First-principles data

crystal, space group, system, method, remark, result
Y2MnSi2, C2/m, -, DFT (r2SCAN), -, largest atomic magnetic moment 3.47 Bohr magnetons; net magnetization 0.00 T; absolute DOS spin polarization at EF 0.00 %; energy of the lowest non-ferromagnetic order relative to the ferromagnetic state -146 meV per magnetic atom
ordered AuIn0.5Ga0.5O2, P-3m1, "temperature: 600, bands: hse06, doping: 21", "Boltzmann transport at a constant relaxation time (r2SCAN's bands fitted to HSE06's, with spin-orbit coupling)", -, "power factor S²σ at optimal electron doping at 600 K for a relaxation time of 10 fs 7.7 μW/(cm K²); best-axis power factor S²σ at optimal electron doping at 600 K for a relaxation time of 10 fs 9.0 μW/(cm K²); thermoelectric power factor (PF) anisotropy ratio, best/worst axis, with electron doping optimized for the best axis (T = 600 K) 1.3; Seebeck coefficient at 600 K and a hole concentration of 10²¹ cm⁻³ in the constant relaxation time approximation 161 uV/K; conductivity mass for p-type doping of 10²¹ cm⁻³ at 600 K 0.81 m_e; p-type Fermi surface complexity factor Nv*K* (10²¹ cm⁻³, 600 K) 8.6"
calcium niobium oxide CaNb2O4, Pbcm, -, PBE0, -, formation energy per atom -2.81 eV/atom
Sc2SiTe, I41/amd, temperature: 300, DFT (r2SCAN), "without scattering by electrons; metallic, and in good metals electrons carry most of the heat; the lattice part leaves out scattering by electrons, so may be too high", "lattice thermal conductivity along the most conductive direction at 300 K (BTE, r2SCAN) 12.40 W/mK; average lattice thermal conductivity κL at 300 K without isotope scattering (Boltzmann transport equation, r2SCAN) 10.98 W/mK; lattice thermal conductivity along the a axis at 300 K from the Boltzmann transport equation with r2SCAN 12.40 W/mK; phonon thermal conductivity along b at 300 K from r²SCAN Boltzmann transport calculations 12.40 W/mK; κL,c(300 K) from DFT (r2SCAN) + phonon BTE 7.28 W/mK"
Nd3N2Cl, P63/mmc, -, vdW-DF3-opt2, -, crystal density 7.17 g cm⁻³; formation energy ΔEcp relative to the most competing phases -8 meV per atom; total DOS at the Fermi energy 0.27 per eV per atom
calcium aluminum germanide Ca2Al3Ge, R-3m, -, DFT (r2SCAN), -, magnetization M 0.00 μB per atom
AgZn2GaSe2S2, Cm, -, "AMSET without the carriers' screening of phonons (r2SCAN's bands fitted to HSE06's, with spin-orbit coupling)", -, "electron mobility at 600 K (AMSET) 68 cm²/Vs; AMSET-calculated power factor (PF) at 600 K, maximised over electron concentration 3.9 μW/(cm K²); AMSET thermopower at n = 10¹⁹ cm⁻³ and T = 600 K -203 uV/K; ZT at optimal n-type doping (T = 600 K, assumed κL) 0.20; second-best-axis μn at 600 K computed with AMSET 61 cm²/Vs; polar optical phonon scattering rate of electrons in the pure crystal at 600 K 101.5 per ps"
Sr5V3O12F, P63/m, "temperature: 300, grain: 20", Boltzmann equation in r2SCAN, -, mean phonon Γ/ω at 300 K (r2SCAN BTE) 8.17 %
LaOBr (lanthanum oxide bromide), P4/nmm, -, AMSET (on r2SCAN's bands), -, electron drift mobility in the photodiode 10.3 cm²/Vs; hole mobility in the photodiode 4.9 cm²/Vs
Mn2Pt9Sb, P4/mmm, -, DFT (r2SCAN), -, largest atomic magnetic moment 4.13 Bohr magnetons; net magnetization 0.00 T; absolute DOS spin polarization at EF 0.00 %; energy of the lowest non-ferromagnetic order relative to the ferromagnetic state -4 meV per magnetic atom
C15 HfCr2, -, -, DFT (r2SCAN), -, modulus of rigidity (G) 68 GPa; elastic modulus (E) 150 GPa
Nb8Mo intermetallic, Fmmm, -, r2SCAN+rVV10, -, avg. imaginary dielectric constant from band-to-band transitions (800–2500 nm) 22.4; mean absorption cross section per unit volume of a small sphere in water at wavelengths from 700 to 1350 nm 4.4 μm² per μm³; mean absorption cross section per unit volume of a small sphere in water at wavelengths from 400 to 700 nm 11.7 μm² per μm³
ZrNi2Be3 intermetallic, P6/mmm, "wavelength: 539, thickness: 10", r2SCAN+rVV10, -, minimum ħω_p over polarizations 3.72 eV; ratio of the two largest principal plasma energies (smaller/larger) 0.57; 539 nm reflectivity 53 %; negative of the ratio of the real to the imaginary part of the permittivity at 539 nm 0.27; L* value 79; colour coordinate a* 3
Hf2Si (dihafnium silicide), I4/mcm, -, anisotropic Eliashberg theory in r2SCAN, -, Tc within anisotropic Migdal-Eliashberg theory at the r2SCAN level 0.0 K
YMo2SbO9, C2/c, -, "an optimally tuned hybrid (PBE-based, with a spin-orbit correction)", -, calculated optimally tuned hybrid-functional separation between the lowest direct gap and the fundamental gap 0.04 eV
Mn3Co intermetallic, Cmcm, -, DFT (r2SCAN), -, crystal density 7.21 g cm⁻³; formation energy ΔEcp relative to the most competing phases 64 meV per atom; atomisation energy per atom 3.71 eV/atom; total DOS at the Fermi energy 0.46 per eV per atom
Hf6CN2(2-1-12), P-31m, -, DFT (r2SCAN), -, work function φ 3.18 eV
cadmium zinc oxide CdZn2O3, Cc, -, hybrid DFT (HSE06), -, calculated direct gap Eg^dir 1.72 eV; calculated Eg (with SOC) 1.72 eV
barium niobium tungsten oxide Ba4Nb2WO12, R3m, -, an optimally tuned hybrid with spin-orbit coupling, -, calculated E_gap 4.72 eV
FePO4, Cmcm, -, HSE06 with independent particles, -, Abbe number from the HSE06 band structure 18.0; electronic contribution to the relative permittivity from HSE06 bands at the independent-particle level 3.45; optical absorption coefficient at 193 nm (HSE06 bands) 29.91 per μm
ordered DyOI0.5Br0.5, P4mm, -, hybrid DFT (HSE06), 4f levels left out, calculated E_gap 4.46 eV
beryllium indium gallium selenide BeInGaSe4, I-4, -, DFT (r2SCAN), -, crystal density 5.02 g cm⁻³; formation energy ΔEcp relative to the most competing phases 2 meV per atom; atomisation energy per atom 3.51 eV/atom
rubidium copper hafnium selenide RbCuHfSe3, Cmcm, -, hybrid DFT (HSE06), -, volume 25.6 Å3/atom
silver mercury aluminum selenide AgHg2AlSe4, I-4, (001) face, DFT (r2SCAN), may be polar, surface formation energy 0.37 J/m²
ReNi intermetallic, P4/mmm, -, DFT (r2SCAN), -, crystal density 16.17 g cm⁻³; formation energy ΔEcp relative to the most competing phases 176 meV per atom; atomisation energy per atom 6.00 eV/atom; total DOS at the Fermi energy 1.10 per eV per atom
LaGaSe2, Pm, -, r2SCAN+rVV10, -, "lattice thermal conductivity along the most conductive direction at 300 K (BTE, r2SCAN) 4.00 W/mK"
CaGa2O4 (monocalcium gallate), Pna21, -, r2SCANh, -, formation energy per atom -2.48 eV/atom
scandium oxide Sc5O7, C2/m, (101) face, DFT (r2SCAN), -, work function φ 2.69 eV
ordered Mg0.5Cd0.5Te, P-4m2, -, r2SCAN+rVV10, -, "lattice thermal conductivity along the a axis at 300 K from the Boltzmann transport equation with r2SCAN 5.51 W/mK; phonon thermal conductivity along b at 300 K from r²SCAN Boltzmann transport calculations 5.51 W/mK; κL,c(300 K) from DFT (r2SCAN) + phonon BTE 4.85 W/mK; phonon mean free path at 50% cumulative lattice thermal conductivity at 300 K (BTE, r2SCAN) 110.6 nm; average lattice thermal conductivity κL at 300 K without isotope scattering (Boltzmann transport equation, r2SCAN) 5.40 W/mK; 4-phonon to total scattering rate ratio τ_4ph⁻¹/τ_tot⁻¹ for heat-carrying modes at 300 K (r2SCAN with dispersion correction) 24 %"
Cd3TeSe2, Fdd2, -, G₀W₀@r2SCAN (with r2SCAN's spin-orbit coupling added), -, calculated smallest direct gap from G0W0 with spin-orbit coupling 1.49 eV; calculated energy difference between the lowest direct and fundamental quasiparticle gaps (G₀W₀ including spin–orbit coupling) 0.00 eV
In4GeS4, Pa-3, -, hybrid DFT (HSE06), -, formation energy per atom -0.58 eV/atom
MgHgGe2P4, I-4, -, ensemble Monte Carlo (on r2SCAN's valleys corrected by HSE06), -, relative decrease in electron velocity between the peak-velocity field and twice that field 13 %; peak drift velocity vp of electrons 1.34 10⁷ cm/s; field strength at which the electron drift velocity rises to 90% of its maximum 12 kV/cm; electron drift mobility in the field direction from Monte Carlo simulation 2000 cm²/Vs; average energy per electron in an electric field of 100 kV/cm 0.383 eV; average electron transit velocity for the first 50 nm traveled in a 100 kV/cm field 2.29 10⁷ cm/s